Calculated properties

CoLiC₄O₄ (P-43m) by BLYP -> calculated band gap 4.1 eV
C₈H₆Te₂ (P2₁/c), at a pressure of 0.5 GPa by HSE06+D3 -> calculated band gap 2.7 eV
SrCr₂NiF₈ (strontium chromium nickel fluoride) (Cmmm) by HISS (remark: doubtful) -> calculated band gap 1.5 eV
Li₂TiBr₆ (lithium titanium bromide) (P-31m), keeping the Li₂HfBr₆ lattice by HSE06+D3(BJ) -> calculated band gap 2.6 eV